Computed values

| formula | system | functional | remark | bond-averaged Cl-H ICOHP for added Cl atoms with H coordination number 1 [eV] | ICOBI bond index of the Cl–H bonds, averaged over added Cl with H coordination number 1 |
|---|---|---|---|---|---|
| α-quartz SiO2(0001) with 9.7 geminal silanols per nm², after adsorbing 0.7 HCl per nm² | 1.44 nm² cell | r2SCAN+rVV10 | from a provisional projection | -7.37 | 0.79 |